- cubic TaC, (001)-oriented surface, 8.9 Å thick layer: DFT (PBEsol) average distance from each atom to its closest neighbor 2.126 angstrom, slab thickness d between the centres of the outermost atoms 6.773 angstrom, separation of the closest pair of atoms 2.040 angstrom
- Na2LiCo3O6 in C2/m, (100) surface, 12.6 Å film: DFT (PBE) average distance from each atom to its closest neighbor 1.981 angstrom, slab thickness d between the centres of the outermost atoms 10.95 angstrom, separation of the closest pair of atoms 1.844 angstrom
- FeB-type HfSi, (100)-oriented surface, 3.5 Å thick layer: DFT (PBE) average distance from each atom to its closest neighbor 2.551 angstrom, slab thickness d between the centres of the outermost atoms 1.947 angstrom, separation of the closest pair of atoms 2.483 angstrom
- lithium vanadium aluminum oxide Li2VAlO4 in Pmmn, No. 59, (100)-oriented surface, 8.1 Å thick layer: DFT (PBEsol) average distance from each atom to its closest neighbor 1.853 angstrom, slab thickness d between the centres of the outermost atoms 6.327 angstrom, separation of the closest pair of atoms 1.764 angstrom
- BiSb3Se2Te4 in Cm, No. 8, nanosheet, 3L: PBE+D3(BJ) average distance from each atom to its closest neighbor 2.985 angstrom, thickness t measured between outermost atomic centres 26.83 angstrom, average interlayer distance d 9.860 angstrom
- sodium copper fluoride Na3Cu2F5 in I4/mmm, No. 139, (110)-oriented surface, 9.5 Å thick layer: DFT (PBEsol) average distance from each atom to its closest neighbor 2.078 angstrom, slab thickness d between the centres of the outermost atoms 8.551 angstrom, separation of the closest pair of atoms 1.905 angstrom
- molybdenum indium telluride Mo3InTe3 in P63/m, No. 176, (0001)-oriented surface, 4.6 Å thick layer: DFT (PBEsol) average distance from each atom to its closest neighbor 2.704 angstrom, slab thickness d between the centres of the outermost atoms 2.552 angstrom, separation of the closest pair of atoms 2.566 angstrom
- InAl2NP2 in P3m1, No. 156, (11-20)-oriented surface, 3.7 Å thick layer: DFT (PBE) average distance from each atom to its closest neighbor 2.127 angstrom, slab thickness d between the centres of the outermost atoms 2.911 angstrom, separation of the closest pair of atoms 1.830 angstrom
- InAl2AsBi2 in Cm, No. 8, (010)-oriented surface, 8.9 Å thick layer: DFT (r2SCAN) average distance from each atom to its closest neighbor 2.584 angstrom, slab thickness d between the centres of the outermost atoms 7.490 angstrom, separation of the closest pair of atoms 2.418 angstrom
- Mg3SSeTe in Imm2, No. 44, (100)-oriented surface, 10.7 Å thick layer: DFT (PBEsol) average distance from each atom to its closest neighbor 2.515 angstrom, slab thickness d between the centres of the outermost atoms 9.292 angstrom, separation of the closest pair of atoms 2.389 angstrom
- titanium vanadium oxide TiVO4 in Cmmm, No. 65, (100)-oriented surface, 6.5 Å thick layer: DFT (PBE) average distance from each atom to its closest neighbor 1.834 angstrom, slab thickness d between the centres of the outermost atoms 6.099 angstrom, separation of the closest pair of atoms 1.740 angstrom
- iron selenide FeSe in P4/nmm, No. 129, nanosheet, 2L: rev-vdW-DF2 (remark: doubtful) average distance from each atom to its closest neighbor 2.300 angstrom, thickness t measured between outermost atomic centres 8.314 angstrom, average interlayer distance d 5.499 angstrom
- molybdenum phosphide MoP4 in C2/c, No. 15, (001)-oriented surface, 8.1 Å thick layer: DFT (PBEsol) average distance from each atom to its closest neighbor 2.222 angstrom, slab thickness d between the centres of the outermost atoms 6.414 angstrom, separation of the closest pair of atoms 2.185 angstrom
- NiAs-type BiNi in P63/mmc, (10-10) surface, 14.2 Å film: DFT (PBEsol) average distance from each atom to its closest neighbor 2.607 angstrom, slab thickness d between the centres of the outermost atoms 12.78 angstrom, separation of the closest pair of atoms 2.537 angstrom
- Mg-Pb compound MgPb in C2/m, No. 12, (100)-oriented surface, 21.9 Å thick layer: DFT (PBEsol) average distance from each atom to its closest neighbor 3.132 angstrom, slab thickness d between the centres of the outermost atoms 19.07 angstrom, separation of the closest pair of atoms 3.106 angstrom
- wurtzite InN in P63mc, (11-20) surface, 9.0 Å film: DFT (PBE) average distance from each atom to its closest neighbor 2.135 angstrom, slab thickness d between the centres of the outermost atoms 7.233 angstrom, separation of the closest pair of atoms 2.078 angstrom
- Fe2Co3 in I4/mmm, (001) surface, 7.1 Å film: DFT (PBE) average distance from each atom to its closest neighbor 2.401 angstrom, slab thickness d between the centres of the outermost atoms 5.492 angstrom, separation of the closest pair of atoms 2.383 angstrom
- 1T-HfS2, nanosheet, 2L: PBE+D3(BJ) average distance from each atom to its closest neighbor 2.539 angstrom, thickness t measured between outermost atomic centres 8.698 angstrom, average interlayer distance d 5.789 angstrom
- Ta-W compound TaW, (010) slab, film thickness ~12 Å, {110}-oriented with respect to the parent cubic axes, Ti in place of the outermost Ta: DFT (PBE) average distance from each atom to its closest neighbor 2.735 angstrom, thickness t measured between outermost atomic centres 9.148 angstrom, nearest-neighbour distance from a substitution site to the rest of the slab 2.775 angstrom
- Hf2ReS3Se3, nanosheet: DFT (PBEsol) average distance from each atom to its closest neighbor 2.459 angstrom, thickness t measured between outermost atomic centres 3.229 angstrom, length of lattice vector a 5.891 angstrom, mean separation ⟨d⟩ between hafnium and its 6 closest neighbors 2.594 angstrom, mean separation ⟨d⟩ between rhenium and its 6 closest neighbors 2.454 angstrom
- Mn-Bi compound MnBi in P63/mmc, No. 194, (11-20)-oriented surface, 8.3 Å thick layer: DFT-LDA average distance from each atom to its closest neighbor 2.725 angstrom, slab thickness d between the centres of the outermost atoms 6.372 angstrom, separation of the closest pair of atoms 2.722 angstrom
- Au-Ag compound AuAg3 in R-3m, No. 166, (11-20)-oriented surface, 8.6 Å thick layer: DFT (PBEsol) average distance from each atom to its closest neighbor 2.792 angstrom, slab thickness d between the centres of the outermost atoms 7.052 angstrom, separation of the closest pair of atoms 2.765 angstrom
- GeSiO4 in P21, No. 4, (001)-oriented surface, 7.1 Å thick layer: DFT (PBE) average distance from each atom to its closest neighbor 1.649 angstrom, slab thickness d between the centres of the outermost atoms 6.798 angstrom, separation of the closest pair of atoms 1.637 angstrom
- tantalum tungsten silicide TaWSi4 in C2/m, No. 12, (100)-oriented surface, 12.0 Å thick layer: DFT (PBEsol) average distance from each atom to its closest neighbor 2.576 angstrom, slab thickness d between the centres of the outermost atoms 10.41 angstrom, separation of the closest pair of atoms 2.538 angstrom